Calculated properties

At the DFT (LDA) level, a (100) slab of YAgS2 (space group C2) (film 6.6 angstroms in thickness) shows an ionization energy of 5.86 eV.

According to PET-OMAD-S (machine-learned potential), Zr2Mo3Ir (space group P63/mmc) has a mean atomic volume of 17.3 Å3/atom.